Crystal  Case  Method  Remark  Decadic logarithm of the uptake rate ratio r(W(110))/r(Si3N4) at 150 °C
bare W(110) versus amorphous Si3N4 with 4.3 NH2 and 4.3 NH per nm²  initial uptake of dichlorobis(cyclopentadienyl)hafnium after the inhibitor (dimethylamino)trimethylsilane (100 Pa; a layer with a one-molecule gap in each cell wherever it stays), precursor at 10 Pa  transition-state theory on rev-vdW-DF2//r2SCAN+rVV10 (no better than guessing on published processes)  this method missed its lab check on sticking probabilities; first steps on ideal surfaces, not a film's selectivity; one patch of a glass that a learned potential made; the reference surface relaxed to a lower form; the slab has a lower form; this approach missed its lab check on selectivity; uptake on W(110) may be too high  8.1